Formula; Symmetry; Case; Theory; Remark; Result
NiAs-type aluminium arsenide; -; cobalt substitutional on aluminum, 1/18 substitution; DFT (LDA); doubtful: it includes the strain energy of another functional's geometry; energy of substitution 0.88 eV
Tl2ZrF6; P-3m1; -; DFT-PBEsol; -; V/N 17.1 A^3/atom
Fe5GaSn2; Cmmm; -; DFT-PBEsol; -; "length of lattice vector a 6.439 Å; unit-cell parameter b 8.081 Å; cell length c 4.151 Å; density ρ 9.015 g/cc; mean nearest-neighbour (NN) spacing 2.531 Å; mean Ga–neighbor distance (12 nearest neighbors) 2.708 Å"
monoclinic SnGe3; C2; neutral missing germanium atom (site 3 of 5), Sn-rich environment, 36 atoms per supercell; hybrid DFT (HSE06); doubtful: it includes the strain energy of another functional's geometry; formation enthalpy 2.69 eV
CuTi2Te4; I41/amd; -; r²SCAN+D3(BJ); -; "DOS within ~0.4 eV of E_F 0.493 states/eV per atom; DOS spin polarization near E_F 69.96 %; maximum site-projected spin moment 0.613 μB"
hexagonal WNi3; P63/mmc; -; MACE-MPA-0 (machine-learned potential); -; V/N 11.9 A^3/atom
tetragonal Ba2AuCu3As4; P-4m2; neutral missing arsenic atom (site 2 of 3), 40-atom supercell, referenced to the pure elements; DFT-PBEsol; -; formation enthalpy 1.07 eV
tetragonal LaAg5F8; I-4m2; copper substitutional on silver (site 2 of 2), 1/10 substitution; DSH; -; "calculated largest eigenvalue gap in the neighborhood of the Fermi level 3.833 eV; calculated energy gap between occupied and unoccupied states 3.833 eV"
Pt4Sn; C2/c; -; r²SCAN+SOC; -; DOS within ~0.4 eV of E_F 0.567 states/eV per atom
monoclinic VNiGe; P21/m; (001) face, 20.1 Å thin film; r²SCAN+rVV10; doubtful: it includes the strain energy of another functional's geometry; surface formation energy 3.08 J/m^2
tetragonal Ag2CuSnSe4; I-42m; (100) face, 8.5 Å thin film; r²SCAN+D3(BJ); -; calculated electronic band gap 0.00 eV
tetragonal Nb2W; I4/mmm; -; PET-OMat-S (machine-learned potential); -; ΔH_f -0.01 eV atom⁻¹
tetragonal TaNbCo4Ga2; P4/mmm; -; WC; -; "DOS within ~0.4 eV of E_F 0.497 states/eV per atom; DOS spin polarization near E_F 6.60 %; maximum site-projected spin moment 0.968 μB; MAE per atom (> 0 for easy axis) 0.015 meV atom⁻¹; uniaxial magnetocrystalline anisotropy constant K_u (positive for easy axis) 0.194 MJ/m³; orbital magnetic moment of the most magnetic element 0.049 μB"
RbGaF3; P1; neutral Cu interstitial, 30-atom cell, from the pure elements; PBEsol+D3; doubtful: it includes the strain energy of another functional's geometry; formation enthalpy 2.65 eV
CaMg3; P63/mmc; (10-11) surface, 11.8 Å film; PET-MAD-S 1.6 (machine-learned potential); -; surface formation energy 0.70 J/m^2
monoclinic Cs4Sn2Br3ClI4; C2/m; -; PET-OMAD-S+D3(BJ) (machine-learned potential); -; V/N 41.2 A^3/atom